Within PET-OMat-S (machine-learned potential), CoPtNi₂SiGe in Imm2 is found to have a polycrystalline shear modulus in the Voigt-Reuss-Hill approximation of 53.94 GPa, a Hill-averaged Young's modulus of 147.6 GPa, a highest Gamma-point phonon wavenumber of the calculated cell of 457.9 cm-1, an enthalpy of mixing ΔH_mix from the P4mm end members CoPtNi₂Ge₂ and CoPtNi₂Si₂ of 8.612 meV atom⁻¹, a Hill-averaged Poisson ratio of 0.368 and a longitudinal sound velocity v_l (polycrystalline) of 5.002 km s⁻¹. Within PET-OMat-S (machine-learned potential), MnRuCoGa in F4̄3m is found to have a polycrystalline shear modulus in the Voigt-Reuss-Hill approximation of 93.94 GPa, a Hill-averaged Young's modulus of 245.3 GPa, an elastic stiffness constant C11 of 281.3 GPa, an elastic stiffness constant C12 of 175.1 GPa, an elastic stiffness constant C44 of 137.6 GPa and a Hill-averaged Poisson ratio of 0.306. Within SevenNet-l3i5 (machine-learned potential), AgZnPSO₃ in P1 is found to have a polycrystalline shear modulus in the Voigt-Reuss-Hill approximation of 15.47 GPa, a Hill-averaged Young's modulus of 41.71 GPa, a highest Gamma-point phonon wavenumber of the calculated cell of 1005 cm-1, an enthalpy of mixing ΔH_mix from the I4̄ end members AgZnPO₄ and AgZnPS₄ of -16.72 meV atom⁻¹, a Hill-averaged Poisson ratio of 0.348 and a longitudinal sound velocity v_l (polycrystalline) of 4.053 km s⁻¹. Within EAM (force field), TiTaW₄ in Cmmm is found to have a polycrystalline shear modulus in the Voigt-Reuss-Hill approximation of 118.3 GPa, a Hill-averaged Young's modulus of 305.1 GPa, a Hill-averaged Poisson ratio of 0.289, a longitudinal sound velocity v_l (polycrystalline) of 4.947 km s⁻¹, a S-wave velocity of the polycrystalline material of 2.694 km s⁻¹ and a Θ_D (elastic) of 352.4 K. Fe₇Ni₂ in P3̄m1 was studied in EAM (force field), where its polycrystalline shear modulus in the Voigt-Reuss-Hill approximation equals 52.47 GPa, its Hill-averaged Young's modulus equals 144.7 GPa, its elastic stiffness constant C11 equals 340.7 GPa, its elastic stiffness constant C12 equals 148.2 GPa, its elastic stiffness constant C13 equals 101.0 GPa and its elastic stiffness constant C33 equals 416.3 GPa. In2Ga2AlP4Sb in Pm was studied in MACE-MPA-0+D3(BJ) (machine-learned potential), where its polycrystalline shear modulus in the Voigt-Reuss-Hill approximation equals 29.73 GPa, its Hill-averaged Young's modulus equals 78.65 GPa, its highest Gamma-point phonon wavenumber of the calculated cell equals 426.5 cm-1, its enthalpy of mixing ΔH_mix from the R3m end members In₄AlP₄Sb and Ga₄AlP₄Sb equals 10.16 meV atom⁻¹, its Hill-averaged Poisson ratio equals 0.323 and its empirical Vickers hardness estimate equals 4.489 GPa. Within PET-OMat-S (machine-learned potential), Sb3AsAg4Se8 in R-3m is found to have a polycrystalline shear modulus in the Voigt-Reuss-Hill approximation of 18.49 GPa, a Hill-averaged Young's modulus of 50.11 GPa, an elastic stiffness constant C11 of 92.68 GPa, an elastic stiffness constant C12 of 45.38 GPa, an elastic stiffness constant C13 of 44.87 GPa and an elastic stiffness constant C33 of 68.65 GPa. Mg₂PtS₄ in Imma was studied in MACE-MPA-0 (machine-learned potential), where its polycrystalline shear modulus in the Voigt-Reuss-Hill approximation equals 21.08 GPa, its Hill-averaged Young's modulus equals 56.99 GPa, its highest Gamma-point phonon wavenumber of the calculated cell equals 385.0 cm-1, its Hill-averaged Poisson ratio equals 0.352, its longitudinal sound velocity v_l (polycrystalline) equals 4.649 km s⁻¹ and its S-wave velocity of the polycrystalline material equals 2.221 km s⁻¹. MgCd2SSe2 in Immm was studied in DFT (PBEsol), where its polycrystalline shear modulus in the Voigt-Reuss-Hill approximation equals 37.31 GPa, its Hill-averaged Young's modulus equals 95.76 GPa, its Hill-averaged Poisson ratio equals 0.283, its longitudinal sound velocity v_l (polycrystalline) equals 4.604 km s⁻¹, its S-wave velocity of the polycrystalline material equals 2.532 km s⁻¹ and its Θ_D (elastic) equals 305.1 K. HfAgCuIn in F-43m was studied in PET-OMAD-S (machine-learned potential), where its polycrystalline shear modulus in the Voigt-Reuss-Hill approximation equals 32.52 GPa, its Hill-averaged Young's modulus equals 89.50 GPa, its elastic stiffness constant C11 equals 138.2 GPa, its elastic stiffness constant C12 equals 111.5 GPa, its elastic stiffness constant C44 equals 58.11 GPa and its Hill-averaged Poisson ratio equals 0.376. WCo₂Ni in I4/mmm was studied in PET-OMat-S (machine-learned potential), where its polycrystalline shear modulus in the Voigt-Reuss-Hill approximation equals 113.8 GPa, its Hill-averaged Young's modulus equals 296.6 GPa, its elastic stiffness constant C11 equals 353.4 GPa, its elastic stiffness constant C12 equals 202.3 GPa, its elastic stiffness constant C13 equals 205.1 GPa and its elastic stiffness constant C33 equals 330.1 GPa. Ag₂CdGeSTe₃ in Ama2 was studied in PET-OMat-S (machine-learned potential), where its polycrystalline shear modulus in the Voigt-Reuss-Hill approximation equals 13.28 GPa, its Hill-averaged Young's modulus equals 35.70 GPa, its highest Gamma-point phonon wavenumber of the calculated cell equals 286.2 cm-1, its Hill-averaged Poisson ratio equals 0.344, its longitudinal sound velocity v_l (polycrystalline) equals 3.182 km s⁻¹ and its S-wave velocity of the polycrystalline material equals 1.550 km s⁻¹. Within PET-MAD-S 1.6 (machine-learned potential), ordered Ba₁.₅Sr₀.₂₅Ca₁.₂₅Mg in C2/m is found to have a polycrystalline shear modulus in the Voigt-Reuss-Hill approximation of 9.38 GPa, a Hill-averaged Young's modulus of 22.79 GPa, a highest Gamma-point phonon wavenumber of the calculated cell of 166.7 cm-1, an enthalpy of mixing ΔH_mix from the Immm end members Ba₃Sr₃Mg₂ and Ba₃Ca₃Mg₂ of 1.845 meV atom⁻¹, a Hill-averaged Poisson ratio of 0.215 and a longitudinal sound velocity v_l (polycrystalline) of 3.076 km s⁻¹. Within PET-OMat-S (machine-learned potential), ordered ScHf₀.₅Zr₀.₅Rh₆ in I4/mmm is found to have a polycrystalline shear modulus in the Voigt-Reuss-Hill approximation of 94.41 GPa, a Hill-averaged Young's modulus of 245.3 GPa, a highest Gamma-point phonon wavenumber of the calculated cell of 238.3 cm-1, an enthalpy of mixing ΔH_mix from the P4/mmm end members ScZrRh₆ and ScHfRh₆ of -0.004 meV atom⁻¹, a Hill-averaged Poisson ratio of 0.299 and a longitudinal sound velocity v_l (polycrystalline) of 5.505 km s⁻¹. Within PET-OMAD-S (machine-learned potential), Pd2Au5Hg2 in C2/m is found to have a polycrystalline shear modulus in the Voigt-Reuss-Hill approximation of 25.00 GPa, a Hill-averaged Young's modulus of 71.08 GPa, a highest Gamma-point phonon wavenumber of the calculated cell of 157.1 cm-1, a Hill-averaged Poisson ratio of 0.422, a longitudinal sound velocity v_l (polycrystalline) of 3.259 km s⁻¹ and a S-wave velocity of the polycrystalline material of 1.199 km s⁻¹. Within vdW-DF-C09, SbH₄I in P4/nmm is found to have a polycrystalline shear modulus in the Voigt-Reuss-Hill approximation of 9.79 GPa, a Hill-averaged Young's modulus of 25.47 GPa, an elastic stiffness constant C11 of 37.44 GPa, an elastic stiffness constant C12 of 4.40 GPa, an elastic stiffness constant C13 of 20.21 GPa and an elastic stiffness constant C33 of 32.16 GPa. Within r2SCAN+D3(BJ), HgGaTeI in P3m1 is found to have a polycrystalline shear modulus in the Voigt-Reuss-Hill approximation of 12.39 GPa, a Hill-averaged Young's modulus of 31.22 GPa, an elastic stiffness constant C11 of 55.70 GPa, an elastic stiffness constant C12 of 15.01 GPa, an elastic stiffness constant C13 of 9.88 GPa and an elastic stiffness constant C33 of 27.27 GPa. Within EAM (force field), TiTaFeCo in F4̄3m is found to have a polycrystalline shear modulus in the Voigt-Reuss-Hill approximation of 44.15 GPa, a Hill-averaged Young's modulus of 121.4 GPa, an elastic stiffness constant C11 of 180.2 GPa, an elastic stiffness constant C12 of 152.4 GPa, an elastic stiffness constant C44 of 90.86 GPa and a Hill-averaged Poisson ratio of 0.375. Within PET-OMat-S (machine-learned potential), InAlSe₃ in Cc is found to have a polycrystalline shear modulus in the Voigt-Reuss-Hill approximation of 13.79 GPa, a Hill-averaged Young's modulus of 34.24 GPa, a highest Gamma-point phonon wavenumber of the calculated cell of 382.3 cm-1, a Hill-averaged Poisson ratio of 0.241, a longitudinal sound velocity v_l (polycrystalline) of 3.028 km s⁻¹ and a S-wave velocity of the polycrystalline material of 1.768 km s⁻¹. HgZn2CdS4 in Pm was studied in Stillinger-Weber (force field), where its polycrystalline shear modulus in the Voigt-Reuss-Hill approximation equals 33.07 GPa, its Hill-averaged Young's modulus equals 87.57 GPa, its highest Gamma-point phonon wavenumber of the calculated cell equals 448.8 cm-1, its enthalpy of mixing ΔH_mix from the Amm2 end members HgZn₃S₄ and HgCd₃S₄ equals 15.05 meV atom⁻¹, its Hill-averaged Poisson ratio equals 0.324 and its longitudinal sound velocity v_l (polycrystalline) equals 4.880 km s⁻¹. Zn₂Al₇ in P3̄1m was studied in MACE-MPA-0 (machine-learned potential), where its polycrystalline shear modulus in the Voigt-Reuss-Hill approximation equals 20.36 GPa, its Hill-averaged Young's modulus equals 56.06 GPa, its elastic stiffness constant C11 equals 101.6 GPa, its elastic stiffness constant C12 equals 60.56 GPa, its elastic stiffness constant C13 equals 64.69 GPa and its elastic stiffness constant C33 equals 99.52 GPa. Gd₃YSc₄O₁₂ in Pm was studied in SevenNet-l3i5+D3(BJ) (machine-learned potential), where its polycrystalline shear modulus in the Voigt-Reuss-Hill approximation equals 75.52 GPa, its Hill-averaged Young's modulus equals 196.5 GPa, its highest Gamma-point phonon wavenumber of the calculated cell equals 652.7 cm-1, its enthalpy of mixing ΔH_mix from the Pnma end members GdScO₃ and YScO₃ equals 0.224 meV atom⁻¹, its Hill-averaged Poisson ratio equals 0.301 and its longitudinal sound velocity v_l (polycrystalline) equals 6.532 km s⁻¹. Within PET-OMat-S (machine-learned potential), SrBa2NSb in P4/mmm is found to have a polycrystalline shear modulus in the Voigt-Reuss-Hill approximation of 28.96 GPa, a Hill-averaged Young's modulus of 70.14 GPa, an elastic stiffness constant C11 of 81.01 GPa, an elastic stiffness constant C12 of 15.61 GPa, an elastic stiffness constant C13 of 22.11 GPa and an elastic stiffness constant C33 of 82.46 GPa. Within PET-OMAD-S (machine-learned potential), In₂GaAl₂BAs₆ in Cm is found to have a polycrystalline shear modulus in the Voigt-Reuss-Hill approximation of 34.70 GPa, a Hill-averaged Young's modulus of 88.66 GPa, a highest Gamma-point phonon wavenumber of the calculated cell of 576.0 cm-1, an enthalpy of mixing ΔH_mix from the Cm end members Ga₃Al₂BAs₆ and In₃Al₂BAs₆ of -12.77 meV atom⁻¹, a Hill-averaged Poisson ratio of 0.277 and an empirical Vickers hardness estimate of 5.240 GPa. Sc₃Mn₂PdGe₃ in Amm2 was studied in DFT (r2SCAN) (remark: not the ground state; doubtful), where its polycrystalline shear modulus in the Voigt-Reuss-Hill approximation equals 63.12 GPa, its Hill-averaged Young's modulus equals 156.8 GPa, its Hill-averaged Poisson ratio equals 0.242, its longitudinal sound velocity v_l (polycrystalline) equals 5.537 km s⁻¹, its S-wave velocity of the polycrystalline material equals 3.231 km s⁻¹ and its Θ_D (elastic) equals 412.0 K. Within SevenNet-0 (machine-learned potential), LaYMg₅Cd in P4/mmm is found to have a polycrystalline shear modulus in the Voigt-Reuss-Hill approximation of 12.71 GPa, a Hill-averaged Young's modulus of 34.62 GPa, an elastic stiffness constant C11 of 61.76 GPa, an elastic stiffness constant C12 of 25.36 GPa, an elastic stiffness constant C13 of 36.82 GPa and an elastic stiffness constant C33 of 53.59 GPa. Pt₂AuAg₈ in C2/m was studied in PET-OMat-S (machine-learned potential), where its polycrystalline shear modulus in the Voigt-Reuss-Hill approximation equals 31.14 GPa, its Hill-averaged Young's modulus equals 85.42 GPa, its Hill-averaged Poisson ratio equals 0.371, its longitudinal sound velocity v_l (polycrystalline) equals 3.464 km s⁻¹, its S-wave velocity of the polycrystalline material equals 1.567 km s⁻¹ and its Θ_D (elastic) equals 203.6 K. Within PET-OMAD-S (machine-learned potential), CuGe₂As₃ in Cc is found to have a polycrystalline shear modulus in the Voigt-Reuss-Hill approximation of 31.46 GPa, a Hill-averaged Young's modulus of 81.79 GPa, a Hill-averaged Poisson ratio of 0.300, a longitudinal sound velocity v_l (polycrystalline) of 4.474 km s⁻¹, a S-wave velocity of the polycrystalline material of 2.392 km s⁻¹ and a Θ_D (elastic) of 284.6 K. Within PET-OMAD-S (machine-learned potential), TaIrRh in P6₃/mmc is found to have a polycrystalline shear modulus in the Voigt-Reuss-Hill approximation of 116.2 GPa, a Hill-averaged Young's modulus of 308.1 GPa, an elastic stiffness constant C11 of 486.4 GPa, an elastic stiffness constant C12 of 257.9 GPa, an elastic stiffness constant C13 of 159.3 GPa and an elastic stiffness constant C33 of 532.1 GPa. Ag₁₂Sn₂BiSb in I4/mmm was studied in PET-OMAD-S (machine-learned potential), where its polycrystalline shear modulus in the Voigt-Reuss-Hill approximation equals 24.95 GPa, its Hill-averaged Young's modulus equals 68.56 GPa, its highest Gamma-point phonon wavenumber of the calculated cell equals 152.2 cm-1, its enthalpy of mixing ΔH_mix from the P4/mmm end members Ag₆SnSb and Ag₆SnBi equals 1.381 meV atom⁻¹, its Hill-averaged Poisson ratio equals 0.374 and its longitudinal sound velocity v_l (polycrystalline) equals 3.454 km s⁻¹. Within DFT (r2SCAN), KZrO₃ in C2/m is found to have a polycrystalline shear modulus in the Voigt-Reuss-Hill approximation of 44.90 GPa, a Hill-averaged Young's modulus of 118.2 GPa, a Hill-averaged Poisson ratio of 0.316, a longitudinal sound velocity v_l (polycrystalline) of 6.396 km s⁻¹, a S-wave velocity of the polycrystalline material of 3.314 km s⁻¹ and a Θ_D (elastic) of 453.1 K. YLuCu₄O₈ in I4̄ was studied in SevenNet-l3i5 (machine-learned potential), where its polycrystalline shear modulus in the Voigt-Reuss-Hill approximation equals 53.57 GPa, its Hill-averaged Young's modulus equals 144.9 GPa, its highest Gamma-point phonon wavenumber of the calculated cell equals 596.9 cm-1, its enthalpy of mixing ΔH_mix from the I41/a end members YCu₂O₄ and LuCu₂O₄ equals 1.016 meV atom⁻¹, its Hill-averaged Poisson ratio equals 0.352 and its longitudinal sound velocity v_l (polycrystalline) equals 5.795 km s⁻¹.